Simulation summary

HSE06+D4 gives the (100) monoclinic Mg3Zn2O5 surface (C2/m) (17.3-Å-thick slab) an electron affinity χ of 4.6 eV. PET-OMat-S (machine-learned potential) predicts that Ga3AlP3Sb (Pmm2) has a V/N of 23 Å³ per atom. HSE06@PBE predicts that the (010) orthorhombic Ta2O5 surface (Pmmn) (19.5-Å-thick slab) has a calculated energy gap of 2.8 eV. As measured, bulk Ta2O5 (phase not stated) has a band gap of 4.0 eV. DFT-PBE gives the (010) monoclinic Cu2SnS3 surface (Cc) (5.7-Å-thick slab) a vacuum work function of 5.0 eV. r²SCAN+rVV10 predicts that a sheet of BN (P-6m2) (3 layers) has an electron affinity χ of 1.0 eV. As measured, BN (cubic, F-43m) has an electron affinity of -0.3 eV. r²SCANh predicts that neutral H_i in tetragonal CaPbMo2O8 (I-4) (24 atoms per supercell) (remark: doubtful) has a calculated largest gap near EF of 1.792 eV. DFT-PBEsol predicts that monoclinic GeSi3C (Cm) has an E_form of 0.2 eV/atom. DFT-PBEsol gives a thin (11-20)-oriented layer of In2PAs (t_film ≈ 10 Å, surface ∥ parent {110}_cubic, outermost In → Ga) a DOS near EF (about ±0.2 eV) of 0.561 states/eV per atom.